MgZn₄Se₃Te₂ in Cm, (001)-plane biaxial strain: +1%; DFT-PBEsol; E_strain 1.228 meV per atom; average in-plane stress (σxx + σyy)/2 (tensile > 0) 0.772 GPa
Sr₆ZrO₈ in Fm3̄m, +4.5% [111] uniaxial strain, lateral dimensions fixed; DFT-PBEsol; E_strain 17.35 meV per atom; uniaxial stress (+ tensile, − compressive) 7.096 GPa